formula, system, method, remark, activation barrier relative to the adsorbed state [eV], apparent barrier referenced to separated reactants [eV], "Eb,rev referenced to the adsorbed products [eV]", effective energy barrier including the desorption step (largest climb from any state to any later state) [eV]
"hydroxylated (101) surface of α-cristobalite SiO2, 4.9 OH nm⁻², all single silanols", "reaction O-Fe(iPr-amd)* + H2 → O-FeH* + HiPr-amd (co-reactant's ligand exchange; following O-H* + Fe(iPr-amd)2 → O-Fe(iPr-amd)* + HiPr-amd; the grafted Fe is bonded to one O and one OH of the surface; iPr-amd = N,N'-diisopropylacetamidinato), lateral cell area of 1.63 nm²", RPBE//r2SCAN+rVV10, r2SCAN+rVV10 missed its lab check on barriers; a lower path may exist, 0.44, 0.48, 0.63, 0.57